Simulation summary

HSE run on HfZrTa2Se8, neutral selenium vacancy defect (v_Se) (next to 1 Ta and 2 Zr) in a sheet, vs. pure elements, 36 atoms/cell (remark: doubtful: it includes the strain energy of another functional's geometry) finished: energy of formation = 2.13 eV
GGA-PBEsol run on Cs2SrMgBi2 (space group P-4m2, tetragonal), neutral interstitial copper (Cu_i), vs. pure elements, 24 atoms/cell finished: energy of formation = 1.61 eV
mBEEF run on BaScAuS3 (space group Cmcm, orthorhombic), neutral sulfur self-interstitial (S_i), vs. pure elements, 36 atoms/cell (remark: doubtful: it includes the strain energy of another functional's geometry) finished: energy of formation = 2.08 eV
PET-OMat-S (machine-learned potential) run on NbPd6Cu (space group P4/mmm), neutral Cu-on-Pd antisite (next to 4 Cu and 8 Pd), 32-atom cell, from the pure elements finished: energy of formation = 0.09 eV
r²SCAN run on AgHg2InS4 (space group I-42m), neutral Kr interstitial, 32-atom cell, from the pure elements finished: energy of formation = 2.77 eV
r²SCAN run on MgRuCo2C (space group P4/mmm, tetragonal), neutral magnesium on the cobalt site (Mg_Co), vs. pure elements, 30 atoms/cell (remark: doubtful: it includes the strain energy of another functional's geometry) finished: energy of formation = 0.46 eV
HSE run on BaAgAl3 (space group I4mm, tetragonal), neutral silver on the aluminum site (Ag_Al) (5-fold site), vs. pure elements, 25 atoms/cell (remark: doubtful: it includes the strain energy of another functional's geometry) finished: energy of formation = 0.06 eV
HSE run on Ti5Pt3 (space group Cmmm, orthorhombic), neutral platinum vacancy defect (v_Pt) (next to 4 Pt and 8 Ti), Pt-rich limit, 32-atom supercell (remark: doubtful: it includes the strain energy of another functional's geometry) finished: energy of formation = 3.69 eV
GGA-PBEsol run on Ca2Cu2PAs (space group P-6m2, hexagonal), neutral phosphorus vacancy defect (v_P), vs. pure elements, 24 atoms/cell finished: energy of formation = 3.82 eV
r²SCAN+D4 run on MgCdZn8Te10 (space group P1), neutral Te vacancy (site 6 of 10), 40-atom cell, from the pure elements (remark: doubtful: it includes the strain energy of another functional's geometry) finished: energy of formation = 3.66 eV
r²SCAN+rVV10 run on ordered Si0.5Ge0.4Sn0.1 (space group Cm, monoclinic), neutral germanium self-interstitial (Ge_i), vs. pure elements, 30 atoms/cell finished: energy of formation = 4.02 eV
LDA run on WPt6Zn (space group P4/mmm, tetragonal), neutral interstitial helium (He_i), vs. pure elements, 32 atoms/cell (remark: doubtful: it includes the strain energy of another functional's geometry) finished: energy of formation = 3.82 eV